First-principles data

[rSCAN] MgCdSe2O8 (space group C2/m) (remark: doubtful: it includes the strain energy of another functional's geometry): energy relative to the composition-weighted average of MgSeO4 and CdSeO4 in their Cmcm forms = -5.066 meV/atom